## La(HSO4)3 (P63)
r2SCAN results
mean atomic volume: 12.1 A^3/atom

## Ni6CuSb (#187), 121Sb Mössbauer parameters
r2SCAN results
Sb isomer shift δ (vs. InSb): 3.20 mm/s
Sb quadrupole coupling constant: 0.78 mm/s
zz component of the Sb electric-field-gradient tensor in its principal axis system: -1.77 ×10²¹ V/m²
EFG asymmetry parameter η at the Sb site: 0.91

## LaMgGeF (#129)
r2SCAN results
C11: 155 GPa
C12: 30.3 GPa
C13: 51.9 GPa
C33: 105 GPa
C44: 55.6 GPa
C66: 47.9 GPa

## Sr2PtAuIn4 (Amm2)
r2SCAN results
avg. Im ε_inter for λ from 800 to 2500 nm: 30

## Ca2MnScO6 (#14)
r2SCAN+U results
resistivity × MFP, worst axis: 64.3 ×10⁻¹⁶ Ω m²
transport spin polarization: 100 %

## Ba2Ag3ZnGa4 (#115)
r2SCAN results
E_form: -0.31 eV atom⁻¹

## C16H6O8Zn2 (#15)
r2SCAN+rVV10 results
2p orbital population per O atom (occupied states): 4.8
occupied O 2p band center relative to the valence band maximum: -3.63 eV

## TlCu2TcCl8 (#2)
HSE06 results
calculated smallest direct gap: 0.98 eV

## LaCoGa2 (Cmcm)
r2SCAN results
mean atomic volume: 18.7 A^3/atom

## RbFe(SeO4)2 (P321)
r2SCAN+U results
J_s: 0.30 T

## Hf2SeS3 (#164)
r2SCAN+rVV10 results
effective mass of electrons: 0.60 m0

## Sc2Cu2Sn (#65)
r2SCAN results
mean atomic volume: 18.2 A^3/atom